Simulation summary

MgHgZn2Se4 in I-42m was studied in r2SCAN+rVV10, where its density ρ equals 5.62 g/cm3, its ΔE vs. competing phases equals 29 meV/atom and its atomisation energy per atom equals 2.91 eV atom⁻¹.
FrLuO2 in #61 was studied in r2SCAN+rVV10, where its density ρ equals 7.87 g/cm3 and its ΔE vs. competing phases equals 20 meV/atom.
Pt2Te in #63 was studied in r2SCAN+D4, where its density ρ equals 13.73 g/cm3, its ΔE vs. competing phases equals 82 meV/atom and its DOS at the Fermi level equals 0.65 per eV per atom.
UNbO5 in #57 was studied in r2SCAN, where its density ρ equals 6.90 g/cm3, its ΔE vs. competing phases equals -12 meV/atom and its atomisation energy per atom equals 6.95 eV atom⁻¹.
Ag2HgGeTeSe3 in #8 was studied in r2SCAN+rVV10, where its density ρ equals 6.53 g/cm3, its ΔE vs. competing phases equals 30 meV/atom, its atomisation energy per atom equals 2.90 eV atom⁻¹ and its DOS at the Fermi level equals 0.01 per eV per atom.
Ta4W7O31 in Cm was studied in r2SCAN, where its density ρ equals 7.14 g/cm3, its ΔE vs. competing phases equals 25 meV/atom and its atomisation energy per atom equals 6.73 eV atom⁻¹.
Within r2SCAN+U, rhombohedral ferric fluoride in #167 is found to have a density ρ of 3.66 g/cm3. When FeF3 (R-3c) is measured, the density is 3.52 g/cm³ (D0_12).
Within r2SCAN, KH (potassium hydride) in #194 is found to have a density ρ of 1.48 g/cm3, a ΔE vs. competing phases of 15 meV/atom and an atomisation energy per atom of 1.87 eV atom⁻¹. In the lab, KH (Fm-3m) shows a cohesive energy of 1.89 eV per atom. In the lab, KH (rock salt, Fm-3m) shows a density of 1.43 g/cm³ (X-ray density).
Within rev-vdW-DF2, Zr2N in R-3m is found to have a density ρ of 6.73 g/cm3, a ΔE vs. competing phases of 70 meV/atom and a DOS at the Fermi level of 0.75 per eV per atom.
BeSiS3 in #136 was studied in r2SCAN, where its density ρ equals 2.34 g/cm3, its ΔE vs. competing phases equals 34 meV/atom and its atomisation energy per atom equals 4.38 eV atom⁻¹.
Within r2SCAN+U, CuIrO2 in #166 is found to have a density ρ of 9.74 g/cm3 and a ΔE vs. competing phases of 157 meV/atom.
Within r2SCAN+rVV10, La4RuN5 in #71 is found to have a density ρ of 7.28 g/cm3, a ΔE vs. competing phases of 3 meV/atom, an atomisation energy per atom of 6.10 eV atom⁻¹ and a DOS at the Fermi level of 0.22 per eV per atom.